DFT results

Calculations on an ordered monolayer of the carboxylic acid C7H6O2 (R-COOH → RCOO* + ½ H2, R = phenyl) on bare Ti(0001) (4.49 molecules per nm², 2 per cell) with rev-vdW-DF2 (remark: this kind of calculation missed its lab check; r2SCAN+rVV10's magnetism here may be an artefact; a carboxylate has bent over, and binds through its carbon too; without spin, though the layer may be magnetic) yield a coating thickness t (highest atom of the surface before coating to highest atom of the monolayer, H ignored) of 5.9 Å.